According to HSE06 at r²SCAN's lattice, P at the Si position in α-quartz silicon dioxide (space group P3$_{2}$21) (charge state +1, C2 symmetry) has a mean separation of the defect's phosphorus atom from 4 neighbouring oxygen atoms of 1.528 Å.